{"compound": "rhombohedral RhPt", "space_group": "No. 166", "method": "r²SCAN", "N(E) within ~0.2 eV of EF [states/eV per atom]": 1.578, "average band velocity magnitude at EF [10⁵ m/s]": 4.005}